Calculated properties

With HSE06, we obtain for Ga2SiSe in I-42d a calculated bandgap of 1.77 eV.

Calculations on Sc2CBi in P63/mmc with r2SCAN+rVV10 yield a calculated bandgap of 0.00 eV.

Calculations on RbCu3TiSe4 in P-43m with HSE06 yield a calculated bandgap of 2.40 eV.

With HSE06, we obtain for Ba2Sn3S8 in C2/m a calculated bandgap of 1.95 eV.

With HSE06, we obtain for Ba2ThS4 in I-42d a calculated bandgap of 2.83 eV.

With HSE06, we obtain for antiperovskite Ca3SnO a calculated bandgap of 0.38 eV.

Calculations on PbCu2SiS4 in P3221 with r2SCAN yield a calculated bandgap of 1.56 eV. When PbCu2SiS4 (α, trigonal) is measured, the band gap is 1.69 eV.

Calculations on BiSbO4 in P21/c with r2SCAN+rVV10 yield a calculated bandgap of 3.35 eV.

Calculations on CaPr2Te4 in I-42d with HSE06 (remark: 4f levels left out) yield a calculated bandgap of 1.70 eV.

Calculations on orthorhombic NdGaO3 with HSE06 (remark: 4f levels left out) yield a calculated bandgap of 5.59 eV. Experimentally, it has a band gap of 3.8 eV (single crystal).

With r2SCAN, we obtain for ScTiO in P4/nmm a calculated bandgap of 0.00 eV.

With HSE06, we obtain for Sr7Mn4FeSb4O24 in P1 a calculated bandgap of 1.80 eV.